First-principles data

With LAK, we obtain for O vacancy (V_O) in an MIM stack of amorphous HfO2 with TiN(111) electrodes, 5.2 more O atoms/nm² (4-fold Hf-coordinated site in a-HfO2, 3.6 Å from the electrode's outermost plane at interface 1, 8.6×10¹³ cm⁻²) (remark: one site in one model; includes a wider rearrangement of the stack; only its sign was checked against measurements) an electron injection barrier shift (positive = EWF increase) of -0.06 eV.

Calculations on interstitial O in a stack of amorphous ZrO2 between TiN(001) electrodes with 5.2 more O per nm² (2.3 Å inside the electrode from interface 1, 8.6×10¹³ per cm²) with r2SCAN meta-GGA (remark: one site in one model; the defect moves or rebonds away from this site; includes a wider rearrangement of the stack; another form of the defect shifts it differently; only its sign was checked against measurements) yield an electron injection barrier shift (positive = EWF increase) of -0.09 eV.

With r2SCAN meta-GGA, we obtain for silicon incorporated in place of zirconium in an orthorhombic Hf0.5Zr0.5O2 thin-film stack contacted on both sides by TiN(111) (2.1 Å from the outermost electrode plane at interface 1, site bonded to 6 O, 6.3×10¹³ cm⁻²) (remark: one site in one model; the defect moves or rebonds away from this site; includes another atom's leaving its site; includes a wider rearrangement of the stack; the oxide holds a little charge at the Fermi level; only its sign was checked against measurements) an electron injection barrier shift (positive = EWF increase) of 0.07 eV.

With r2SCAN meta-GGA, we obtain for F at O's lattice site in an m-HfO2(001) stack between Ti3AlC(001) electrodes (2.7 Å from the terminating plane of the electrode at interface 1, local bonding 2 Hf + 1 Ti, density per area 7.5×10¹³ cm⁻²) (remark: one site in one model; the defect moves or rebonds away from this site; only its sign was checked against measurements) an electron injection barrier shift (positive = EWF increase) of 0.08 eV.